compound & symmetry & system & method & remark & substitution energy [eV] \\
\hline
HfGeSe & P4/nmm & Cl substituting for Se, 1 of 16 replaced & SevenNet-0 (machine-learned potential) & - & 0.22 \\
Cu$_4$LaP$_3$ & P4/mmm & O substituting for P (4-fold site), 1 of 12 replaced & GGA-PBEsol & - & -0.35 \\
Sn3GeSi10 & Cm & P substituting for Si (site 9 of 10), 1 in 50 & GGA-PBEsol & - & 0.37 \\
PbFCl-type CaHCl & P4/nmm & Br substituting for Cl, 1 of 16 replaced & optPBE-vdW & doubtful: it includes the strain energy of another functional's geometry & 0.56 \\
GaCr$_4$W & F$\bar{4}$3m & Sb substituting for Cr, 1 of 16 replaced & MACE-MPA-0 (machine-learned potential) & - & 1.62 \\
Zn$_8$Ag$_3$Sr$_3$ & C2/m & Al substituting for Zn (5-fold site), 1 of 16 replaced & r²SCAN & - & -0.06 \\
Pd$_2$MgCaSi$_2$ & P$\bar{3}$m1 & Au substituting for Pd, 1 of 18 replaced & rev-vdW-DF2 & doubtful: it includes the strain energy of another functional's geometry & 0.28 \\
3R-MoS$_2$ & - & As substituting for Mo, 1 of 16 replaced & HSE06+D3(BJ) & doubtful: it includes the strain energy of another functional's geometry & 6.10 \\
NiAs-type SnPt & P6$_3$/mmc & Lu substituting for Pt, 1 of 16 replaced & PET-OMAD-S (machine-learned potential) & - & 1.00 \\
Co$_2$FeW & P4/mmm & Ti substituting for W, 1 of 8 replaced & PET-OMAD-S (machine-learned potential) & - & -0.88 \\
Zn$_7$Se$_2$Te$_5$ & Cm & Bi substituting for Te (site 1 of 5), 1 of 15 replaced & HSE & doubtful: it includes the strain energy of another functional's geometry & 2.33 \\
ZrNi2Si2 & I4/mmm & Ti substituting for Zr, 1 in 5 & AM05 & doubtful: it includes the strain energy of another functional's geometry & 1.09 \\